DFT results

[MACE-MPA-0 (machine-learned potential)] ordered Cs0.5Li0.5I (space group P4/nmm): lowest optical phonon frequency at Γ (imaginary shown as negative) = 21.52 1/cm
[mTASK] ordered Ga0.5Al0.5Se0.875S0.125 (space group P3m1): computed max. energy gap near EF = 2.144 eV, computed E_LUMO − E_HOMO = 2.144 eV
[rev-vdW-DF2] (10-10)-oriented HfN surface (space group P6_3/mmc), 10.8 Å thick layer: electron work function = 3.79 eV; vs experiment: HfN (Fm-3m): work function 3.7 eV
[TM] CaPd2Au4 (space group I4/mmm): electronic density of states near the Fermi level (within about 0.4 eV) = 0.375 states/eV per atom
[DFT (PBEsol)] SSiSr3 (space group Imma): formation energy from the elements = -0.98 eV per atom
[HISS+SOC] AgSSb (space group Pnma), sulfur-site oxygen (O_{S}), substitution level 1/8: computed max. energy gap near EF = 1.024 eV, computed E_LUMO − E_HOMO = 1.024 eV
[DFT (PBEsol)] SnPtO4 (space group P2/m), neutral Sn vacancy, 24-atom cell (remark: doubtful: the moment doesn't fit the electron count, so bands are partly filled on this k-mesh): computed E_LUMO − E_HOMO = 0.000 eV
[hybrid DFT (HSE06)] Cs2K2O4Os (space group C2/m): highest spin moment of any atom = 0.995 Bohr magnetons
[DFT (PBEsol)] Al2Ga3InP6 (space group Pmm2): computed max. energy gap near EF = 1.372 eV, computed E_LUMO − E_HOMO = 1.372 eV
[rVV10] Cu2Pt3Ti (space group P2/m): computed Eg = 0.00 eV
[DFT (PBEsol)] (10-11)-oriented Ge2Mn3 surface (space group R-3m), 12.6 Å thick layer (remark: doubtful): mean distance to the closest neighbouring atom = 2.412 Å, geometric slab thickness excluding atomic radii = 11.78 Å, minimum nearest-neighbour distance = 2.312 Å
[HSE12] SeTe2Zn3 (space group P6_3mc): computed Eg^dir = 1.823 eV
[DFT (r2SCAN)] BTa (space group Cmcm), tantalum-site cadmium (Cd_{Ta}), substitution level 1/14: electronic density of states near the Fermi level (within about 0.4 eV) = 0.224 states/eV per atom
[r2SCAN+SOC] (110)-oriented MoPtRh surface (space group I4mm), 9.7 Å thick layer: electronic density of states near the Fermi level (within about 0.2 eV) = 1.012 states/eV per atom
[DFT (PBEsol)] (100)-oriented Ba2IrO4 surface (space group I4/mmm), 4.0 Å thick layer: electronic density of states near the Fermi level (within about 0.2 eV) = 0.661 states/eV per atom
[hybrid DFT (HSE06)] Ru2VZn (space group Immm): electronic density of states near the Fermi level (within about 0.4 eV) = 0.644 states/eV per atom
[DFT (LDA)] Ba2CuO3 (space group Immm), copper-site molybdenum (Mo_{Cu}), substitution level 1/5 (remark: doubtful: it includes the strain energy of another functional's geometry): substitution energy = -1.60 eV
[DFT (PBEsol)] H4HfV2 (space group I4_1/a), vanadium-site nickel (Ni_{V}), x_Ni = 12.5%: electronic density of states near the Fermi level (within about 0.4 eV) = 0.459 states/eV per atom
[DFT (r2SCAN)] (001)-oriented Pt2Rh2Ti3 surface (space group C2/m), 12.6 Å thick layer: electron work function = 4.41 eV
[DFT (r2SCAN)] C6Si5Sn (space group C222), carbon-site nitrogen (N_{C}) (next to 4 Si), substitution level 1/12: substitution energy = -0.10 eV
[DFT (r2SCAN)] (001)-oriented Ir6Ti5V surface (space group Immm), 6.1 Å thick layer: electronic density of states near the Fermi level (within about 0.2 eV) = 0.855 states/eV per atom
[hybrid DFT (HSE06)] Ni4Sc2Si4Zr (space group Immm): electronic density of states near the Fermi level (within about 0.4 eV) = 0.346 states/eV per atom
[DFT (r2SCAN)] RhTaZn2 (space group Cmm2): computed Eg = 0.00 eV
[DFT (PBEsol)] C3Nb4V2 (space group P31m) (remark: without LO-TO splitting): ω_max(Γ) = 701 1/cm
[DFT (r2SCAN)] YNi3Zn2 (space group Cmmm), neutral Ni vacancy (12-fold site), 36-atom cell: electronic density of states near the Fermi level (within about 0.4 eV) = 0.602 states/eV per atom
[rev-vdW-DF2] C3NbTa3V2 (space group Cm): electronic density of states near the Fermi level (within about 0.4 eV) = 0.454 states/eV per atom
[SevenNet-l3i5 (machine-learned potential)] Zr3NiCu2Al3 (space group P-62m), (10-10) surface, 22.5 Å film: surface energy per unit area = 1.71 J m⁻²
[DFT (PBEsol)] LuFe2 (space group P63/mmc), Ti substituting for Lu, 25% Ti (remark: doubtful): electronic density of states near the Fermi level (within about 0.4 eV) = 0.964 states/eV per atom, spin polarisation in the vicinity of the Fermi level = 0.34 %, net spin magnetic moment per cell = 10.64 Bohr magnetons, highest spin moment of any atom = 1.650 Bohr magnetons
[hybrid DFT (HSE06)] (110)-oriented Mn5Ta4W surface (space group P4/mmm), 8.5 Å thick layer (remark: doubtful: it includes the strain energy of another functional's geometry): surface energy per unit area = 3.57 J m⁻²
[HISS] PbClBr (space group Pnma), (110) surface, 7.8 Å film: E_vac − E_CBM = 3.17 eV
[hybrid DFT (HSE06)] Ag7In3 (space group P-1), neutral Ag vacancy (site 1 of 4), 30-atom cell: electronic density of states near the Fermi level (within about 0.4 eV) = 0.260 states/eV per atom
[DFT (r2SCAN)] Mg3Y2Sc (space group P4/mmm), (110) surface, 5.2 Å film: mean distance to the closest neighbouring atom = 3.107 Å, geometric slab thickness excluding atomic radii = 3.226 Å, minimum nearest-neighbour distance = 3.010 Å